DFT results

Within r2SCAN+U, CrSnAsO₆ (P4₂nm, #102) is found to have an average on-site harmonic force constant for chromium of 367 N/m, an average on-site harmonic force constant for tin of 449 N/m, an average on-site harmonic force constant for arsenic of 501 N/m and an average on-site harmonic force constant for oxygen of 270 N/m.

strontium lanthanum gallate (I4mm, #107) was studied in r²SCAN, where its average on-site harmonic force constant for strontium equals 133 N/m, its average on-site harmonic force constant for lanthanum equals 184 N/m, its average on-site harmonic force constant for gallium equals 298 N/m and its average on-site harmonic force constant for oxygen equals 156 N/m.

Within r²SCAN, Cu2Cr3HfSe8 (R-3m) is found to have an average on-site harmonic force constant for copper of 80 N/m, an average on-site harmonic force constant for chromium of 144 N/m, an average on-site harmonic force constant for hafnium of 143 N/m and an average on-site harmonic force constant for selenium of 133 N/m.

SrBOF3 (P21/c) was studied in r²SCAN, where its average on-site harmonic force constant for strontium equals 98 N/m, its average on-site harmonic force constant for boron equals 566 N/m, its average on-site harmonic force constant for oxygen equals 459 N/m and its average on-site harmonic force constant for fluorine equals 155 N/m.

LiLa(CN₂)₂ (P2₁/m, #11) was studied in r²SCAN, where its average on-site harmonic force constant for lithium equals 62 N/m, its average on-site harmonic force constant for lanthanum equals 167 N/m, its average on-site harmonic force constant for carbon equals 866 N/m and its average on-site harmonic force constant for nitrogen equals 486 N/m.

Ba2MnTeO6 (Fm-3m) was studied in r2SCAN+U, where its average on-site harmonic force constant for barium equals 111 N/m, its average on-site harmonic force constant for manganese equals 130 N/m, its average on-site harmonic force constant for tellurium equals 696 N/m and its average on-site harmonic force constant for oxygen equals 169 N/m.

carbon dioxide (P4₂/mnm, #136) was studied in r2SCAN+rVV10, where its average on-site harmonic force constant for carbon equals 1136 N/m and its average on-site harmonic force constant for oxygen equals 579 N/m.

Ba₄Co₆F₁₉ (C2, #5) was studied in r2SCAN+U, where its average on-site harmonic force constant for barium equals 102 N/m, its average on-site harmonic force constant for cobalt equals 191 N/m and its average on-site harmonic force constant for fluorine equals 88 N/m.

Within r²SCAN, β-indium sulfide is found to have an average on-site harmonic force constant for indium of 128 N/m and an average on-site harmonic force constant for sulfur of 119 N/m.

Within r²SCAN, ZrPdGe (Pnma, #62) is found to have an average on-site harmonic force constant for zirconium of 157 N/m, an average on-site harmonic force constant for palladium of 131 N/m and an average on-site harmonic force constant for germanium of 175 N/m.

Within r²SCAN, Sr₂AgSbO₆ (P2₁/c, #14) is found to have an average on-site harmonic force constant for silver of 375 N/m, an average on-site harmonic force constant for strontium of 118 N/m, an average on-site harmonic force constant for antimony of 531 N/m and an average on-site harmonic force constant for oxygen of 190 N/m.

Within r²SCAN, SrTiF₆·2H₂O (P2₁/c, #14) is found to have an average on-site harmonic force constant for strontium of 126 N/m, an average on-site harmonic force constant for titanium of 506 N/m, an average on-site harmonic force constant for oxygen of 580 N/m, an average on-site harmonic force constant for hydrogen of 280 N/m and an average on-site harmonic force constant for fluorine of 123 N/m.